First-principles data

monoclinic HfTi2IrSi4 [Pm] (biaxially strained by -1.5% in the (001) plane) was studied in LAK, where its density of states within about 0.2 eV of the Fermi level equals 0.443 states/eV per atom.

Within PBE+D3(BJ), WMo3Se8 [P-6m2] (+0.5% uniaxial strain along [1-100]) is found to have a mean transverse strain of -0.090 %.